Computed values

According to r²SCAN+SOC, orthorhombic Ti₅Ge (Cmmm) has an energy of formation of -0.28 eV per atom. According to MACE-MPA-0 (machine-learned potential), a neutral missing tungsten atom (site 2 of 2) in hP16-tungsten triboride (48-atom cell, B-rich) has a defect formation energy of 2.05 eV. At the r²SCAN+SOC level, the (100) surface of SrIrGe3 (I4mm) (11.1 Å film) shows a work function of 3.95 eV. At the r2SCAN meta-GGA level, a (0001) film of RhPd (about 9 Å thick ({0001} on the underlying hexagonal axes), with Ni for the outermost Pd) (remark: doubtful) shows a work function of 4.52 eV. According to DFT (PBEsol), FeCo4Ni7 (P-1) has a lowest optical phonon at the zone centre (negative if imaginary) of 130.2 cm⁻¹. According to DFT (PBEsol), a neutral copper-on-titanium antisite defect (next to 5 Al, 7 Cu and 4 Ti) in orthorhombic TiCuAl (Amm2) (36-atom cell) has a density of states within about 0.4 eV of the Fermi level of 0.816 states/eV per atom, a spin polarisation near the Fermi level of -3.13 %, a net spin moment of the cell of 6.755 μB and a largest spin moment on one atom of 0.818 μB. According to r²SCAN-L, the (10-10) surface of Hf6GaSb2 (P-62m) (19.4 Å film) has a density of states within about 0.2 eV of the Fermi level of 0.708 states/eV per atom. According to r²SCAN+SOC, the (11-20) surface plane of trigonal platinum monoboride (P-3m1) (7.7 Å film) has a density of states within about 0.2 eV of the Fermi level of 0.262 states/eV per atom. At the PET-OMat-S (machine-learned potential) level, Ni substituting for Si in Ti10Ge3Si3 (P-62m) (1 in 6) shows a substitution energy of 1.70 eV. At the r2SCAN meta-GGA level, copper incorporated on the iron sublattice in cubic Ta₂CrFe (Fm-3m) (1 in 8) shows a lattice constant a of 6.118 Å, a mean distance from the doped site to its 8 nearest neighbours of 2.660 Å and a change in volume per atom of 0.502 %. At the HSE06 hybrid DFT level, the (11-20) surface plane of trigonal Cd₃STe₂ (P3m1) (4.4 Å film) shows a surface energy of 0.18 J/m². At the MGGAC level, iron incorporated on the zinc sublattice in wurtzite zinc selenide (25% Fe) shows a net spin moment of the cell of 3.978 μB and a largest spin moment on one atom of 3.581 μB. According to DFT (PBEsol), fluorine incorporated on the oxygen sublattice (next to 2 Fe and 2 Ti) in triclinic iron dititanate (P-1) (1 in 20) (remark: doubtful: it relaxed to a cell whose proportions differ from the given one's by over 8%) has a net spin moment of the cell of 0.543 μB and a largest spin moment on one atom of 3.342 μB. At the HSE06 hybrid DFT level, Ag substituting for Zn (site 1 of 2) in MgZn3Se4 (I-42m) (1 in 12) (remark: doubtful: the k-mesh, or the interpolation on it, may be too coarse) shows a net spin moment of the cell of 1 μB and a largest spin moment on one atom of 0.133 μB. At the r2SCAN meta-GGA level, the (11-20) surface plane of trigonal CsNaPH (P3m1) (10.2 Å film) shows an electron affinity of 1.68 eV. According to HSE06 hybrid DFT, hexagonal Cd₂Cu₃Si (P6₃/mmc) has a computed band gap of 0.00 eV. According to DFT (PBEsol), the (11-20) surface plane of hexagonal SrPdAs (P6₃/mmc) (8.5 Å film) has a surface energy of 1.08 J/m². According to DFT (PBEsol), phosphorus incorporated on the sulfur sublattice (2-fold site) in a sheet of tin sesquisulfide (1 in 18) has a computed widest gap near the Fermi level of 0.277 eV and a computed gap between filled and empty levels of 0.000 eV. At the r2SCAN meta-GGA level, the (110) surface plane of cubic Cs₂HgF₆ (Fm-3m) (6.4 Å film) shows a work function of 7.45 eV. At the r²SCAN+D3(BJ) level, a nanosheet of monoclinic ZrSSe (P2/m) (1 layer) shows a mean electron mass of 0.42 electron masses. According to DFT-LDA, a nanosheet of tetragonal Sr₂ZnO₂I₂ (I4/mmm) (3 layers) has an electron affinity of 4.04 eV. At the PBEsol+DMFT level, sodium incorporated on the rubidium sublattice in orthorhombic Rb₂MnSe₂ (Ibam) (1 in 12) (remark: not the ground state) shows a largest lasting moment of a d shell in the paramagnet of 4.793 μB and a largest instantaneous moment of a d shell of 4.815 μB. At the vdW-DF-C09 level, the (100) surface plane of tetragonal Zr₂TaSi₂ (P4/mbm) (10.2 Å film) shows a work function of 3.47 eV. According to DD-r²SCANH, tungsten incorporated on the molybdenum sublattice (site 1 of 2) in tetragonal silver lanthanum molybdate (I-4) (10% W) has a computed widest gap near the Fermi level of 5.138 eV and a computed gap between filled and empty levels of 5.138 eV. According to DFT (PBEsol), monoclinic Nb₂WSi₄Ge₂ (C2) has a density of states within about 0.4 eV of the Fermi level of 0.325 states/eV per atom, a shear modulus (Hill average) of 144.1 GPa, a Young's modulus (Hill average) of 345.1 GPa, a highest zone-centre vibration of the computed cell of 413.4 cm⁻¹, an energy of mixing from Nb2WSi6 and Nb2WGe6 in the C222 structure of 17.36 meV/atom and a Poisson's ratio (Hill average) of 0.198. According to AM05, phosphorus incorporated on the sulfur sublattice in monoclinic Ag₂Al₂STe₃ (C2) (1 in 6) (remark: doubtful: it includes the strain energy of another functional's geometry) has a substitution energy of 1.49 eV. According to PET-OMAD-S (machine-learned potential), monoclinic Hg₃SSe₂ (Cc) has an elastic Debye temperature of 146.6 K. At the optPBE-vdW level, Pb substituting for Sb (3-fold site) in InSb2Se3 (P-3m1) (1 in 12) shows a substitution energy of 0.41 eV. At the r²SCAN+D4 level, triclinic Sr₃Zn₈Ga₃ (P-1) shows a density of states within about 0.4 eV of the Fermi level of 0.382 states/eV per atom. According to OFR2, rhodium incorporated on the copper sublattice in 2H-copper aluminum oxide (5.56% Rh) has a computed widest gap near the Fermi level of 1.099 eV and a computed gap between filled and empty levels of 0.100 eV. According to r2SCAN meta-GGA, the (110) surface of Ti6C3O2 (C2/m) (13.0 Å film) has a mean distance to the nearest neighbour of 2.042 Å, a distance between the film's outermost nuclei of 12.02 Å and a shortest distance between two atoms of 1.942 Å. At the r2SCAN meta-GGA level, tetragonal gadolinium niobate (I4₁/a) shows a volume of 12.8 Å³ per atom.